Calculated properties

DFT-r2SCAN gives ordered CuAlTe₀.₅Se₁.₅ in C2, no. 5 a powder SHG coefficient of 9.19 pm/V and a maximum SHG coefficient d for parallel pump and harmonic polarizations of 16.1 pm/V. DFT-r2SCAN predicts that Na₄SrSi₃O₉ in R32, no. 155 has a powder SHG coefficient of 0.05 pm/V, a maximum SHG coefficient d for parallel pump and harmonic polarizations of 0.07 pm/V and a Miller's rule coefficient Δ of 0.014 pm/V. DFT-r2SCAN gives CuAlBr₄ in P4̄2c, no. 112 a powder SHG coefficient of 0.18 pm/V, a maximum SHG coefficient d for parallel pump and harmonic polarizations of 0.25 pm/V and a Miller's rule coefficient Δ of 0.011 pm/V. DFT-r2SCAN gives K₂ZnGe₂O₆ in C222₁, no. 20 a powder SHG coefficient of 0.05 pm/V, a maximum SHG coefficient d for parallel pump and harmonic polarizations of 0.06 pm/V and a Miller's rule coefficient Δ of 0.008 pm/V.